detailed balance with unit sticking on r2SCAN+rVV10//rev-vdW-DF2 predicts that SiClI3 adsorbed on Ni/Si-terminated NiSi(111) (remark: the same calculation in rev-vdW-DF2 missed its lab check on binding energies) has a log10 of the desorption rate constant in s⁻¹ (200 °C) of 9.4, a log10 of the desorption rate constant in s⁻¹ (300 °C) of 10.7 and a log10 of the desorption rate constant in s⁻¹ (400 °C) of 11.6.
detailed balance with unit sticking on RPBE//rev-vdW-DF2 gives MoO2I_ads on molybdenum (321) (remark: the same calculation in rev-vdW-DF2 missed its lab check on binding energies; some starts fell apart, so it may be short-lived) a log10 of the desorption rate constant in s⁻¹ (200 °C) of -32.8, a log10 of the desorption rate constant in s⁻¹ (300 °C) of -23.8 and a log10 of the desorption rate constant in s⁻¹ (400 °C) of -17.5.
detailed balance with unit sticking on rev-vdW-DF2 gives C2H6_ads on tungsten (110) (remark: this method missed its lab check on binding energies) a log10 of the desorption rate constant in s⁻¹ (200 °C) of 11.8, a log10 of the desorption rate constant in s⁻¹ (300 °C) of 12.1 and a log10 of the desorption rate constant in s⁻¹ (400 °C) of 12.3.
detailed balance with unit sticking on rev-vdW-DF2 predicts that AlClI2 on Al-terminated Al3Ti(110) (remark: this method missed its lab check on binding energies; some starts fell apart, so it may be short-lived) has a log10 of the desorption rate constant in s⁻¹ (200 °C) of -6.6, a log10 of the desorption rate constant in s⁻¹ (300 °C) of -2.5 and a log10 of the desorption rate constant in s⁻¹ (400 °C) of 0.4.
detailed balance with unit sticking on optB88-vdW//rev-vdW-DF2 gives CH3CH(CH3)CH2CH(CH3)CH3_ads on ruthenium (10-11) (remark: the same calculation in rev-vdW-DF2 missed its lab check on binding energies) a log10 of the desorption rate constant in s⁻¹ (200 °C) of 7.4, a log10 of the desorption rate constant in s⁻¹ (300 °C) of 9.0 and a log10 of the desorption rate constant in s⁻¹ (400 °C) of 10.1.
detailed balance with unit sticking on rev-vdW-DF2 predicts that c-C(CHCH3)CHCHCHCH/Rh(211) (remark: this method missed its lab check on binding energies) has a log10 of the desorption rate constant in s⁻¹ (200 °C) of -20.0, a log10 of the desorption rate constant in s⁻¹ (300 °C) of -13.2 and a log10 of the desorption rate constant in s⁻¹ (400 °C) of -8.5.
detailed balance with unit sticking on rev-vdW-DF2 gives chd adsorbed on Si-terminated Mo3Si(110) (chd: 1,3-cyclohexadiene) (remark: this method missed its lab check on binding energies) a log10 of the desorption rate constant in s⁻¹ (200 °C) of 3.6, a log10 of the desorption rate constant in s⁻¹ (300 °C) of 6.2 and a log10 of the desorption rate constant in s⁻¹ (400 °C) of 8.0.
detailed balance with unit sticking on rev-vdW-DF2 gives SiF4/IrSi(011), Si-terminated, axes b < a < c (remark: this method missed its lab check on binding energies) a log10 of the desorption rate constant in s⁻¹ (200 °C) of 12.8, a log10 of the desorption rate constant in s⁻¹ (300 °C) of 13.0 and a log10 of the desorption rate constant in s⁻¹ (400 °C) of 13.2.
detailed balance with unit sticking on rev-vdW-DF2 gives CH3NC(CH3)NCH2 on Al-terminated θ-CuAl2(001) (remark: this method missed its lab check on binding energies) a log10 of the desorption rate constant in s⁻¹ (200 °C) of -17.0, a log10 of the desorption rate constant in s⁻¹ (300 °C) of -10.8 and a log10 of the desorption rate constant in s⁻¹ (400 °C) of -6.4.
detailed balance with unit sticking on RPBE//rev-vdW-DF2 predicts that MoCl3 adsorbed on Mo/N-terminated β-Mo2N(001) (remark: the same calculation in rev-vdW-DF2 missed its lab check on binding energies; some starts fell apart, so it may be short-lived) has a log10 of the desorption rate constant in s⁻¹ (200 °C) of -16.8, a log10 of the desorption rate constant in s⁻¹ (300 °C) of -10.7 and a log10 of the desorption rate constant in s⁻¹ (400 °C) of -6.4.
detailed balance with unit sticking on RPBE//rev-vdW-DF2 gives adsorbed NHCHCHNH on Al/Ni-terminated NiAl(110) (remark: the same calculation in rev-vdW-DF2 missed its lab check on binding energies) a log10 of the desorption rate constant in s⁻¹ (200 °C) of 11.1, a log10 of the desorption rate constant in s⁻¹ (300 °C) of 12.4 and a log10 of the desorption rate constant in s⁻¹ (400 °C) of 13.4.
detailed balance with unit sticking on optB88-vdW//rev-vdW-DF2 predicts that the ring species cyclo[C(CH3)(SiI3)CHCHCHCH] adsorbed on Si-terminated PtSi(011), axes ordered b < a < c (remark: the same calculation in rev-vdW-DF2 missed its lab check on binding energies) has a log10 of the desorption rate constant in s⁻¹ (200 °C) of 0.4, a log10 of the desorption rate constant in s⁻¹ (300 °C) of 3.8 and a log10 of the desorption rate constant in s⁻¹ (400 °C) of 6.1.
detailed balance with unit sticking on rev-vdW-DF2 predicts that C2H4 adsorbed on Si-terminated ZrSi2(021) (axes c < a < b) (remark: this method missed its lab check on binding energies) has a log10 of the desorption rate constant in s⁻¹ (200 °C) of 4.1, a log10 of the desorption rate constant in s⁻¹ (300 °C) of 6.3 and a log10 of the desorption rate constant in s⁻¹ (400 °C) of 7.8.
detailed balance with unit sticking on r2SCAN+rVV10//rev-vdW-DF2 predicts that SiBr3N(CH3)2 adsorbed on Si-terminated Mo5Si3(110) (remark: the same calculation in rev-vdW-DF2 missed its lab check on binding energies) has a log10 of the desorption rate constant in s⁻¹ (200 °C) of 11.3, a log10 of the desorption rate constant in s⁻¹ (300 °C) of 12.4 and a log10 of the desorption rate constant in s⁻¹ (400 °C) of 13.2.
detailed balance with unit sticking on r2SCAN+rVV10//rev-vdW-DF2 gives adsorbed TiF4 on Si/Ti-terminated Ti5Si3(0001) (remark: the same calculation in rev-vdW-DF2 missed its lab check on binding energies; run without spin, with rev-vdW-DF2's change with spin added; the program warned about an electronic state) a log10 of the desorption rate constant in s⁻¹ (200 °C) of -11.8, a log10 of the desorption rate constant in s⁻¹ (300 °C) of -6.8 and a log10 of the desorption rate constant in s⁻¹ (400 °C) of -3.4.
detailed balance with unit sticking on RPBE//rev-vdW-DF2 predicts that (CH3)2NNH2/ε-TaN(10-11) (N-terminated surface) (remark: the same calculation in rev-vdW-DF2 missed its lab check on binding energies) has a log10 of the desorption rate constant in s⁻¹ (200 °C) of 9.3, a log10 of the desorption rate constant in s⁻¹ (300 °C) of 10.8 and a log10 of the desorption rate constant in s⁻¹ (400 °C) of 11.8.